First-principles data

We ran PET-OMAD-S (machine-learned potential) on WMoGe2Si2(010) surface (Amm2, No. 38) (9.3 Å thick film) and found that its surface energy σ is 1.90 J/m².